DFT results

Task: estimate the PBEsol on HSE06 geometries result for a native As interstitial (As_i) in GaAs (gallium monoarsenide) (charge 0, spin 1/2, about Cs symmetry, nucleus: As with 3 Ga at 2.35 to 2.73 Å and 1 As at 2.38 Å, part of the defect and with the most spin) (remark: the isotropic part lacks core polarization; in a test radical the isotropic part was over 25% off the all-electron value).
Answer: Fermi contact hyperfine constant of ⁷⁵As -20.2 MHz and ⁷⁵As dipolar hyperfine coupling A_dip (A∥ = A_iso + 2A_dip) 120 MHz